Simulation summary

Al₃GaRu₄ (Pmmm) was studied in r²SCAN, where its formation energy from the elements equals -0.62 eV atom⁻¹. Sc4RuSb (P21/m) was studied in r²SCAN, where its formation energy from the elements equals -0.63 eV atom⁻¹. Mg₂Ba₂GeSi (P4mm) was studied in r²SCAN, where its formation energy from the elements equals -0.56 eV atom⁻¹. Ni₄ScB₄ (P4₂/nmc) was studied in r²SCAN, where its formation energy from the elements equals -0.45 eV atom⁻¹. Within r²SCAN, Pu₃CuS₆ (Cmc2₁) is found to have a formation energy from the elements of -1.69 eV atom⁻¹. NpAgNaCl₆ (P3̄1c) was studied in r²SCAN+U, where its formation energy from the elements equals -1.77 eV atom⁻¹. Within r²SCAN+rVV10, FrRbAg2Te2 (P-3m1) is found to have a formation energy from the elements of -0.74 eV atom⁻¹. Within r²SCAN, ZnRh₅Ca₂As₂ (P4/mbm) is found to have a formation energy from the elements of -0.64 eV atom⁻¹. Within r²SCAN+rVV10, PbCl₃ (Pmmn) is found to have a formation energy from the elements of -1.04 eV atom⁻¹. Within r²SCAN, Fe₁₇Th₂H₃ (R3̄m) is found to have a formation energy from the elements of -0.04 eV atom⁻¹. Within r²SCAN, RhEuSiN (P4/nmm) is found to have a formation energy from the elements of -1.26 eV atom⁻¹. CaTeO₄ (calcium tellurate) (P2/c) was studied in r²SCAN, where its formation energy from the elements equals -1.93 eV atom⁻¹. MnK₃Cs₃Br₈ (R3̄m) was studied in r²SCAN+U+rVV10, where its formation energy from the elements equals -1.83 eV atom⁻¹. C₆H₂Br₂N₂O (P2₁2₁2₁) was studied in r²SCAN+rVV10, where its formation energy from the elements equals 0.18 eV atom⁻¹. LiAgZnF6 (P42nm) was studied in r²SCAN, where its formation energy from the elements equals -2.09 eV atom⁻¹. Ni₁₃Ho₄C₄ (Cmmm) was studied in r²SCAN, where its formation energy from the elements equals -0.37 eV atom⁻¹. Within r²SCAN, Ni2Pd5Pt2 (C2/m) is found to have a formation energy from the elements of -0.02 eV atom⁻¹. Within r²SCAN, Nb₃Na₂F₉ (C2/m) is found to have a formation energy from the elements of -2.96 eV atom⁻¹. Within r²SCAN, Cu₄PdMn (C2/m) is found to have a formation energy from the elements of -0.10 eV atom⁻¹. Within r²SCAN, PdNiLaAs₂ (P4/nmm) is found to have a formation energy from the elements of -1.01 eV atom⁻¹. Cd₂K₂Si₂O₇ (P3̄1m) was studied in r²SCAN, where its formation energy from the elements equals -2.30 eV atom⁻¹. PdRb₂P₂ (Cmcm) was studied in r²SCAN+rVV10, where its formation energy from the elements equals -0.62 eV atom⁻¹. BiIn₃Mg₄ (Pmma) was studied in r²SCAN, where its formation energy from the elements equals -0.09 eV atom⁻¹. Within r²SCAN+rVV10, VSbS4 (C2/m) is found to have a formation energy from the elements of -0.65 eV atom⁻¹. SnCoLi₄O₆ (C2) was studied in r²SCAN+U, where its formation energy from the elements equals -1.89 eV atom⁻¹. AlInZn₂ (R3̄m) was studied in r²SCAN, where its formation energy from the elements equals 0.12 eV atom⁻¹. Within r²SCAN, Sr2PdO4 (Pbam) is found to have a formation energy from the elements of -1.98 eV atom⁻¹. Within r²SCAN, Cu₃AsO₄ (P4̄3m) is found to have a formation energy from the elements of -0.72 eV atom⁻¹. Within r²SCAN, Al₄CoLa (Cmcm) is found to have a formation energy from the elements of -0.45 eV atom⁻¹. Within r²SCAN+rVV10, IrTlNa₂Cl₈ (P2/m) is found to have a formation energy from the elements of -1.26 eV atom⁻¹. Within r²SCAN+rVV10, C₂₆H₈F₂N₄S₄ (P1̄) is found to have a formation energy from the elements of 0.12 eV atom⁻¹. Ba3ZnNp2O9 (P-3m1) was studied in r²SCAN, where its formation energy from the elements equals -3.07 eV atom⁻¹.